compound & space group & system & theory & remark & formation enthalpy [eV per atom] & measured \\
\hline
LaMg$_{4}$NaSb$_{4}$ & P2/m & - & r2SCAN & doubtful: it includes the strain energy of another functional's geometry & -0.79 & - \\
Al$_{5}$Nb & P6$_{3}$22 & - & r2SCAN & - & -0.23 & - \\
C$_{3}$Ge$_{2}$Si$_{5}$ & R3m & - & PET-OMAD-S (machine-learned potential) & - & 0.23 & - \\
CsF$_{6}$KPt & F$\bar{4}$3m & - & SCAN & - & -2.38 & - \\
Cs$_{2}$NbO$_{6}$Ta & Pmm2 & - & SCAN & doubtful: it includes the strain energy of another functional's geometry & -2.79 & - \\
CNiPb & F$\bar{4}$3m & - & PBEsol & - & 1.53 & - \\
wurtzite indium antimonide & - & - & PET-OMat-S (machine-learned potential) & - & -0.11 & InSb (F-43m): formation enthalpy -7.44 kcal/mol (298 K) \\
InSbSeTe2 & R3m & - & MACE-MPA-0 (machine-learned potential) & doubtful: it includes the strain energy of another functional's geometry & -0.27 & - \\
As$_{3}$Ga$_{5}$P$_{2}$ & Imm2 & - & rSCAN & doubtful: it includes the strain energy of another functional's geometry & -0.48 & - \\
Al$_{6}$Se$_{7}$ & P2$_{1}$/m & - & PBEsol & - & -0.65 & - \\
CoFeGd$_{3}$ & C2/m & - & PBE+U & - & -0.05 & - \\
27R-silicon carbide & - & - & r2SCAN & - & -0.36 & SiC (phase not stated): formation enthalpy -65.3 kJ/mol (298 K, marked uncertain) \\
HfN$_{5}$Nb$_{2}$Ti$_{2}$ & R3m & - & PET-MAD-S 1.6 (machine-learned potential) & - & -1.63 & - \\
O$_{3}$PtZn & Cmcm & - & r2SCAN & - & -0.94 & - \\
Ge$_{2}$Si$_{2}$TiW & C2 & - & PBEsol & - & -0.35 & - \\
Au2NiAg & F-43m & - & PBEsol & - & 0.13 & - \\
F$_{2}$K$_{2}$Ni$_{2}$O$_{3}$ & C2/m & - & PBE+U & - & -1.67 & - \\
IrCoAl2 & I4/mmm & - & PET-OMat-S (machine-learned potential) & - & -0.78 & - \\
rock-salt germanium monosulfide & - & - & LDA & - & -0.37 & GeS (orthorhombic, Pnma): formation enthalpy -69 kJ/mol \\
AgMo & P$\bar{6}$m2 & - & PW91 & - & 0.51 & - \\
CoFeNiPt & P2/m & - & r2SCAN & doubtful: it includes the strain energy of another functional's geometry & -0.13 & - \\
Ga$_{3}$In$_{2}$Sb$_{5}$ & C2 & - & PBE+D3 & - & -0.15 & - \\
GeHfN$_{8}$Si$_{4}$ & Pm & - & PBEsol & - & -1.01 & - \\
Ge$_{2}$HfO$_{8}$Si & Cmmm & - & WC & doubtful: it includes the strain energy of another functional's geometry & -2.33 & - \\
Hf$_{3}$O$_{8}$Zr & C2/c & - & SCAN & doubtful: it includes the strain energy of another functional's geometry & -3.86 & - \\
PtSe$_{4}$V & P$\bar{3}$m1 & - & LDA & doubtful: it includes the strain energy of another functional's geometry & -0.48 & - \\
C$_{3}$NbTa$_{2}$ & C2/m & atomic ordering with C2/m symmetry & r2SCAN+rVV10 & doubtful: it includes the strain energy of another functional's geometry & -0.69 & - \\
LuNaO$_{6}$Zr$_{2}$ & Fm$\bar{3}$m & - & MACE-MPA-0 (machine-learned potential) & - & -2.91 & - \\
AgIn$_{2}$LiSe$_{4}$ & I$\bar{4}$ & - & LDA & - & -0.60 & - \\
CdIn$_{2}$Se$_{2}$Te$_{2}$ & Aem2 & - & MACE-MPA-0 (machine-learned potential) & - & -0.49 & - \\
Mo$_{2}$NbS$_{8}$W & Cm & - & vdW-DF-cx & doubtful: it includes the strain energy of another functional's geometry & -1.06 & - \\
Cd$_{2}$Se$_{3}$TeZn$_{2}$ & P3m1 & - & SevenNet-0 (machine-learned potential) & - & -0.61 & - \\